Task: estimate the GGA-PBE result for orthorhombic MnNi2Zn [Pmmm].
Answer: density of states within about 0.2 eV of the Fermi level 0.444 states/eV per atom, mean Fermi velocity 4.496 10⁵ m/s, spin polarisation near the Fermi level 4.78 % and largest spin moment on one atom 3.311 μB

Q: What does GGA-PBE give for NiAs-type MnSb [P6_3/mmc] (+2% (0001) biaxial strain, out-of-plane dimension fixed)?
A: The density of states within about 0.2 eV of the Fermi level is 0.559 states/eV per atom, the spin polarisation near the Fermi level is 2.11 %, the largest spin moment on one atom is 3.350 μB and the mean in-plane stress, positive in tension is 2.571 GPa.
In the lab, unstrained MnSb (P63/mmc) shows an ordered moment of 3.3 μB (powder, for Mn, 293 K, form factor extrapolated to H = 0, neutron diffraction).

Task: estimate the r²SCAN result for C15b Laves phase MgCu4Sn.
Answer: density of states within about 0.2 eV of the Fermi level 0.143 states/eV per atom

Task: estimate the GGA-PBE result for rhombohedral HfVO4 [R-3m].
Answer: density of states within about 0.2 eV of the Fermi level 0.484 states/eV per atom, spin polarisation near the Fermi level 100 % and largest spin moment on one atom 1.079 μB

Task: estimate the GGA-PBE result for rock-salt YS [Fm-3m].
Answer: density of states within about 0.2 eV of the Fermi level 0.465 states/eV per atom, mean Fermi velocity 8.565 10⁵ m/s, Drude plasma energy (mean over directions) 6.723 eV and resistivity times mean free path, ρλ (mean over directions) 10.03 10⁻¹⁶ Ω m²

Q: What does GGA-PBE give for tetragonal Fe2Co3Ag3 [P4mm] (ε_[001] = +0.75%, uniaxial)?
A: The density of states within about 0.2 eV of the Fermi level is 0.772 states/eV per atom and the largest spin moment on one atom is 2.865 μB.

Task: estimate the r²SCAN result for orthorhombic WRuO4 [Cmmm] (biaxially strained by -1.2% in the (001) plane).
Answer: density of states within about 0.2 eV of the Fermi level 0.481 states/eV per atom

Task: estimate the GGA-PBEsol result for orthorhombic AgCuCoSn [Pmm2].
Answer: density of states within about 0.2 eV of the Fermi level 0.460 states/eV per atom

Task: estimate the PW91 result for TaZrTe4 [P2/m].
Answer: density of states within about 0.2 eV of the Fermi level 0.539 states/eV per atom

Q: What does GGA-PBE give for cubic K3ErI6 [Fm-3m]?
A: The density of states within about 0.2 eV of the Fermi level is 0.853 states/eV per atom, the spin polarisation near the Fermi level is -92.81 % and the largest spin moment on one atom is 2.655 μB.

Q: What does GGA-PBEsol give for trigonal Co2NiSi6 [P-3m1] (16 GPa)?
A: The density of states within about 0.2 eV of the Fermi level is 0.203 states/eV per atom.

Task: estimate the GFN1-xTB (tight binding) result for trigonal ordered Ge1.5Si0.5C [P3m1] (2 GPa).
Answer: density of states within about 0.2 eV of the Fermi level 0.406 states/eV per atom

Task: estimate the revTPSS result for A15 Ta3Ge [Pm-3n].
Answer: density of states within about 0.2 eV of the Fermi level 1.075 states/eV per atom

Task: estimate the revPBE result for Co3PdNi3 [R3].
Answer: density of states within about 0.2 eV of the Fermi level 1.138 states/eV per atom, spin polarisation near the Fermi level -75.03 % and largest spin moment on one atom 1.793 μB

Task: estimate the optB88-vdW result for Nb3W2Mo [P3m1] (-1.6% uniaxial strain along [11-20]).
Answer: density of states within about 0.2 eV of the Fermi level 0.606 states/eV per atom, energy relative to the unstrained cell 2.679 meV/atom and uniaxial stress, positive in tension -3.181 GPa

Task: estimate the GGA-PBE result for orthorhombic LiCaCu4 [Cmmm] (+1.5% (100) biaxial strain, out-of-plane dimension fixed).
Answer: density of states within about 0.2 eV of the Fermi level 0.399 states/eV per atom, energy relative to the unstrained cell 2.493 meV/atom and mean in-plane stress, positive in tension 1.682 GPa

Q: What does GGA-PBE give for Ni4AgCuSn2 [P4/mmm] (+1% uniaxial strain along [100])?
A: The density of states within about 0.2 eV of the Fermi level is 0.550 states/eV per atom.

Task: estimate the r²SCAN result for cubic TiMo [Pm-3m].
Answer: density of states within about 0.2 eV of the Fermi level 1.570 states/eV per atom and mean Fermi velocity 4.637 10⁵ m/s

Q: What does GGA-PBE give for hcp Zn [P63/mmc]?
A: The density of states within about 0.2 eV of the Fermi level is 0.181 states/eV per atom and the mean Fermi velocity is 14.64 10⁵ m/s.

Q: What does WC give for monoclinic Fe3Ni4 [C2/m] (biaxially strained by -1% in the (100) plane)?
A: The density of states within about 0.2 eV of the Fermi level is 0.957 states/eV per atom, the spin polarisation near the Fermi level is -66.27 % and the largest spin moment on one atom is 2.706 μB.

Task: estimate the DFT-LDA result for CdMg7 [P-6m2] (remark: doubtful).
Answer: density of states within about 0.2 eV of the Fermi level 0.313 states/eV per atom

Task: estimate the revPBE result for L21 LuCu2In.
Answer: density of states within about 0.2 eV of the Fermi level 0.329 states/eV per atom and mean Fermi velocity 7.187 10⁵ m/s

Task: estimate the GGA-PBEsol result for Lu3In2As5 [C2/m].
Answer: density of states within about 0.2 eV of the Fermi level 0.213 states/eV per atom

Q: What does DFT-LDA give for trigonal CCr2 [P-3m1]?
A: The density of states within about 0.2 eV of the Fermi level is 0.722 states/eV per atom and the mean Fermi velocity is 3.802 10⁵ m/s.